[HSE12s] ReAlB₄ (#191) (remark: without LO-TO splitting): top zone-centre optical mode = 924 1/cm
[DFT-HSE06] YLu₃Sb₂Te₂ (#8): formation energy from the elements = -1.36 eV per atom